Computed values

Q: What does r2SCAN give for SnGe2STe2 (space group P3m1) (under 2 GPa pressure)?
A: The average volume per atom is 26 Å³/atom.

Task: estimate the LDA result for Zr2InN (space group R-3m).
Answer: average volume per atom 17 Å³/atom

Q: What does PET-MAD-S 1.6 (machine-learned potential) give for ordered SrGa1.5Al2.5 (space group P-4m2) (remark: without LO-TO splitting)?
A: The highest optical phonon frequency at Γ is 350 cm^-1.

Q: What does PET-OMAD-S (machine-learned potential) give for YVS4 (space group I4_1/amd)?
A: The lowest Γ-point phonon frequency excluding acoustic modes (imaginary reported as negative) is -31.92 cm^-1.

Task: estimate the PBEsol result for Ag3PS4 (space group Pmn2_1) (+1% isotropic strain within the (100) plane).
Answer: ΔE vs. the undeformed cell 1.138 meV per atom and mean in-plane stress σ_∥ (positive = tensile) 0.887 GPa

Task: estimate the RPA@r2SCAN result for ZnAl2GeO6 (space group P-3m1).
Answer: E_form -2.4 eV per atom

Q: What does r2SCAN+D3(BJ) give for RbNaMgO2 (space group C2/c) (at 10 GPa)?
A: The ε_∞ (isotropic average) is 2.864 and the long-wavelength index of refraction (isotropic average) is 1.692.

Task: estimate the optB88-vdW result for SrZnAsI (space group R-3m).
Answer: average volume per atom 31 Å³/atom

Task: estimate the PBEsol result for SrCuGaN (space group P4/nmm).
Answer: elastic constant C44 32.58 GPa, Poisson's ratio (Voigt–Reuss–Hill average) 0.313, polycrystalline longitudinal elastic wave velocity v_l 4.779 km/s, transverse acoustic velocity v_T in polycrystalline form 2.493 km/s and Debye temperature (elastic) 324.6 K

Q: What does PBEsol give for Ca2Mn2Rh2As3P (space group C2) (remark: doubtful: it relaxed to a cell whose proportions differ from the given one's by over 8%)?
A: The average volume per atom is 17 Å³/atom.

Q: What does SCAN+rVV10 give for Pd5Ge (space group R32)?
A: The E_form is -0.3 eV per atom.

Q: What does LDA give for CsAgPtF6 (space group P312)?
A: The conduction-band effective mass is 2.80 m_0.

Q: What does HSE06 give for IrGaGe (space group F-43m)?
A: The DOS within ~0.2 eV of E_F is 0.475 states/eV per atom and the average v_F is 8.580 10⁵ m/s.

Q: What does rVV10 give for MgAcSiBr (space group R-3m)?
A: The bulk modulus is 32 GPa.

Q: What does PBEsol+D3(BJ) give for LaCuAl2Ga (space group I4mm) (+3% isotropic strain within the (001) plane)?
A: The DOS within ~0.2 eV of E_F is 0.299 states/eV per atom, the ΔE vs. the undeformed cell is 13.87 meV per atom and the mean in-plane stress σ_∥ (positive = tensile) is 3.965 GPa.

Task: estimate the PBEsol result for Li2PbF6 (space group P-31m).
Answer: E_form -2.4 eV per atom